DFT results

At the RPBE level, a single Co adatom on the Ta(110) surface whose outermost layer is one-quarter Cr (remark: not checked against measurements; functionals disagree on its spin; the added element's arrangement is assumed) shows a hopping barrier along the easiest diffusion direction of 0.817 eV and a surface exchange barrier of 0.802 eV.

According to r²SCAN with semicore states, an In atom (bonded to 6 O at 2.06 to 2.47 Å) in amorphous In-Ga oxide (In:Ga = 2:1) (defect-free, quenched sample 3) (remark: such values missed their lab check, which had only other elements; a learned potential made the glass; the sign means little, as η is near 1) has a ¹¹⁵In quadrupolar coupling constant C_Q of 271 MHz.

At the r²SCAN-D4//ωB97X-D3(BJ) level, the homogeneous gas-phase protolytic reaction between SiCl(OH)3 and H2O producing Si(OH)4 and HCl shows a Δ_rH(298 K) of -14.5 kJ/mol.

According to GGA-PBEsol, a single Zn adatom on Ge(100)-(2×1), with one H on each dimer atom (remark: the same calculation in r2SCAN+rVV10 missed its lab check on metal adatoms) has an adatom binding energy relative to the free atom (negative = bound) of -0.342 eV.

According to r²SCAN+rVV10, an interstitial atom of N sitting inside the free-standing InSe monolayer (remark: not checked against measurements) has a formation energy for charge state q = 0, with N2 gas as the source of 2.51 eV.

According to PBEsol ΔSCF on r²SCAN+rVV10 geometries, a surface Ti atom (bonded to 9 Ti, and to 2 O of the adsorbate; 0.2 Å above the adsorbate-free surface's top heavy atom; one of 2 alike) beside reacted RuO4 (split into ORu (on Ti) and 3 × O (on Ti)) on bare Ti(0001) (coverage 0.84 per nm²) (remark: its lab check passed, but had no case like this; other products may be lower) has a Ti 2p3/2 binding energy (referenced to the Fermi level, calibrated to one measured line) of 454.21 eV and a Ti 2p3/2 chemical shift referenced to the substrate's own Ti 2p3/2 line of 0.48 eV.

According to transition-state theory on rev-vdW-DF2 with r²SCAN+rVV10's prefactor, one adsorbed Au atom on the bare (110) surface of InP (remark: the same calculation in r2SCAN+rVV10 missed its lab check on barriers) has a hop frequency per pathway in the second easiest direction at 25 °C of 0.0037 s⁻¹, a hop frequency per pathway in the second easiest direction at 100 °C of 3.4 s⁻¹, a hop frequency per pathway in the second easiest direction at 250 °C of 7900 s⁻¹ and a hop frequency per pathway in the second easiest direction at 400 °C of 580000 s⁻¹.

At the r²SCAN on r²SCAN+rVV10 geometries level, a B atom (bonded to 3 F, and to O of the surface) of intact adsorbed BF3 on clean (001)-oriented monoclinic HfO2 surface (coverage 0.95 per nm²) (remark: the surface is metastable, as it has a lower form; partly dissociated, with a bond stretched by over 18%; at best metastable, as a reacted form is lower; a bond of the surface opens) shows a Bader charge on B in the ground state of 2.45 e, a Bader charge of B with the core hole (hole charge included) of 2.29 e and a gain in QTAIM electron population of the adsorbate due to the core hole (exaggerates the charge transfer) of 0.51.

At the r²SCAN level, an extra Ge atom in amorphous SiO2 with one OH group per six Si (charge +2, mean over cells' lowest sites) (remark: the glass is a bond-switching model) shows a Bader charge of Ge of 1.44 e and a N↑ − N↓ of 0.0 μ_B.

According to r²SCAN+rVV10, the reaction Si-H + H2 → Si-H + H2 of one molecule with one Si-H bond in Si52N56H16 model of Si-rich a-SiN:H with 13% hydrogen content (at one 1.5 Å bond picked for a low transition state, with the attacked Si bonded to 1 H, 1 N and 2 Si, and the leaving H to 1 Si) (remark: the glass is a bond-switching model) has a ΔE_ZPE (free gas + empty glass → pre-reactive complex) of 0.18 eV.

At the HSE level, a defect pair of O-site N and Zr-site La in monoclinic ZrO2 (charge +1, spin 1/2, on the O site with 3 Zr at a mean 2.09 Å, about C1 symmetry) shows a total spin population on the La atoms of 0.00 electrons, a total spin population on the N atoms of 0.77 electrons, a total spin population on the O atoms of 0.22 electrons and a total spin population on the Zr atoms of 0.01 electrons.

According to PBEsol on HSE06 geometries, Mg-site Tc in magnesium oxide MgO (charge +3, spin 1, about D4h symmetry, nucleus: Tc with 6 O at 1.93 to 2.01 Å, part of the defect and with the most spin) has a ∫(ρ↑ − ρ↓) dV over the atom's Voronoi cell of 1.421 electrons.